Within HSE06 with spin–orbit coupling, electrons in Ba3LaScS6 in R-3c is found to have a Seebeck coefficient at 900 K (doping 1e+21 per cm³) of -125 μV/K.
Free carriers (electrons) in hexagonal W3MoSe4S4 in P-6m2, No. 187 was studied in r2SCAN with spin–orbit coupling (remark: The undoped crystal's own electrons and holes change the coefficient by 10 μV/K or more up to 10¹⁹ per cm³ at 900 K, and the second set's often at heavier doping and lower temperature too. Those values hang on the gap, and on giving electrons and holes the same relaxation time. r2SCAN usually makes a gap too narrow. HSE06 gives these bands a gap of 0.95 eV), where its highest power factor over relaxation time (300 K) equals 8.6 ×10¹⁰ W/(m K² s), its highest power factor over relaxation time (600 K) equals 23 ×10¹⁰ W/(m K² s) and its highest power factor over relaxation time (900 K) equals 42 ×10¹⁰ W/(m K² s).
Antisite Sr on the Sc sublattice (Sr_Sc) in monoclinic Sr2ScSbO6 in P2_1/c, No. 14 (under the most favorable growth conditions for the defect) was studied in r2SCAN with HSE06 band edges (remark: further charges may be stable), where its formation energy with Fermi level in mid gap equals 0.55 eV.
Within DFT (r2SCAN), monoclinic AuRu2O3F6 in Cm, No. 8 is found to have a field gradient Vzz (Au) of -6.55 ×10²¹ V/m², a field gradient's asymmetry (Au) of 0.31, a quadrupole coupling size (Au) of 86.7 MHz and a highest NQR line (Au) of 44.0 MHz.